Within Boltzmann equation in r2SCAN, tetragonal ZnGe₅As₂ (P-4m2, tetragonal) (temperature: 150) (remark: without scattering by electrons) is found to have a mean lattice thermal conductivity at 150 K by the Boltzmann equation in r2SCAN of 62.80 W/(m K), a lattice thermal conductivity in its worst direction at 150 K by the Boltzmann equation in r2SCAN of 50.28 W/(m K) and a ratio of the best direction's lattice thermal conductivity to the worst's at 150 K by the Boltzmann equation in r2SCAN of 1.37.
Within DFT (r2SCAN), tetragonal LaNi₂As₂ (I4/mmm, tetragonal) is found to have a calculated band gap of 0.00 eV.
Within r2SCAN+rVV10, LiY3ZnAs4 (R3m) is found to have a volume of 21.9 Å³ per atom.
orthorhombic Ra₈Hg₄Sn₃Bi (Pmm2, orthorhombic) was studied in DFT (r2SCAN), where its shear modulus equals 12 GPa and its Young's modulus equals 32 GPa.
Within DFT (r2SCAN), rhombohedral BeGaNS (R3m, rhombohedral) is found to have a shear modulus of 89 GPa and a Young's modulus of 221 GPa.
Within Boltzmann equation in r2SCAN, CdAs2 (I4122) (temperature: 300) is found to have a mean lattice thermal conductivity at 300 K by the Boltzmann equation in r2SCAN of 3.41 W/(m K), a lattice thermal conductivity in r2SCAN at 300 K in the worst direction of 2.63 W/(m K), a ratio of the lattice thermal conductivity in r2SCAN at 300 K in the best direction to that in the worst of 1.9, a mean width of the phonons, as a share of their frequency, in r2SCAN at 300 K of 2.0 % and a share of the lattice thermal conductivity that is tunnelling between modes at 300 K by the Boltzmann equation in r2SCAN of 2.63 %.
monoclinic ZnB₄S₇ (C2, monoclinic) was studied in DFT (r2SCAN), where its shear modulus equals 63 GPa and its Young's modulus equals 153 GPa.
Within DFT (r2SCAN), Be2AlVO6 (C2) is found to have a bulk modulus of 195 GPa.
The (10-17) surface of Ba3Y4O9 (R3) was studied in DFT (PBEsol), where its surface energy equals 1.01 J/m².
tetragonal CuAuGaAlTe₄ (I-4, tetragonal) (temperature: 600, bands: hse06, carriers: holes, doping: 19) was studied in strained cells' levels (r2SCAN, without spin-orbit coupling), where its holes' deformation potential equals 1.8 eV.
MgAl3(NO2)F12 (R-3m) was studied in r2SCAN+rVV10, where its volume equals 12.6 Å³ per atom.
Within r2SCAN+rVV10, tetragonal Zn₇CoTe₈ (P-4m2, tetragonal) is found to have a volume of 27.8 Å³ per atom.
Zn3Ru8Te19 (Pmn21) was studied in DFT (r2SCAN), where its formation energy equals -0.39 eV per atom.
Te8S (C2) was studied in DFT (r2SCAN), where its shear modulus equals 9 GPa and its Young's modulus equals 23 GPa.
trigonal MgHfN₂ (P3m1, trigonal) was studied in DFT (r2SCAN), where its volume equals 12.4 Å³ per atom.
Within r2SCAN+rVV10, CsTaTe3 (P63/mmc) is found to have a magnetic moment of 0.00 μB per atom.
Within DFT (r2SCAN), rhombohedral CuGeAsSe (R3m, rhombohedral) is found to have a formation energy of -0.19 eV per atom.
tetragonal MnGa₂S₄ (I-4, tetragonal) was studied in DFT (r2SCAN), where its bulk modulus equals 45 GPa.
Within DFT (r2SCAN), hexagonal WAlC₂ (P6₃/mmc, hexagonal) is found to have a magnetic moment of 0.00 μB per atom.
hexagonal LaPd₂Cd₃ (P6/mmm, hexagonal) was studied in DFT (r2SCAN), where its volume equals 21.5 Å³ per atom.
A (110)-oriented surface of cubic Os₄AlSi₃ (Im-3m, cubic) was studied in DFT (PBEsol), where its surface energy equals 2.23 J/m².
Within DFT (r2SCAN), trigonal CoNi₂Be₃ (P-3m1, trigonal) is found to have a shear modulus of 140 GPa and a Young's modulus of 342 GPa.
PdO2 (Pbcn) (wavelength: 248) was studied in HSE06 with independent particles, at long wavelengths, where its long-wave refractive index by independent particles on HSE06's bands equals 3.12 and its long-wave birefringence by independent particles on HSE06's bands equals 0.125.
Within DFT (r2SCAN), the (100) surface of FeMo3S4 (P-1) is found to have a surface energy of 0.40 J/m².